Computed values

formula, symmetry, case, functional, result
Cu2MnSiSe4, I-42m, -, rMGGAC, maximum spin magnetic moment on a single atom 4.453 μ_B
2H-WSe2, P63/mmc, +5.4% shear strain between [11-20] and [0001], rev-vdW-DF2, total energy per atom referenced to zero strain 2.884 meV atom⁻¹; shear component of the stress tensor 0.758 GPa